{"formula": "low-density amorphous structure of InGaZnO₄ at 4.75 grams per cubic centimetre", "case": "In atom (bonded to 6 O; 3.83 Å from the defect) at an O vacancy (charge 0; the missing O was bonded to 2 Ga and 1 Zn; nearest metals Zn at 1.3 Å, Ga at 1.6 Å, Ga at 1.7 Å, Ga at 3.5 Å and In at 3.8 Å)", "xc": "r²SCAN", "remark": "such values missed their lab check, which had only other elements; a learned potential made the glass", "¹¹⁵In quadrupole coupling C_Q (eQV_zz/h) [MHz]": 91, "EFG asymmetry parameter η": 0.67}
{"formula": "amorphous 2:1:1 indium-gallium-zinc oxide", "case": "In atom (bonded to 6 O at 2.10 to 2.45 Å), pristine structure from quench run 6", "xc": "LAK on r2SCAN geometries", "remark": "such values missed their lab check, which had only other elements; a learned potential made the glass", "¹¹⁵In quadrupole coupling C_Q (eQV_zz/h) [MHz]": -188}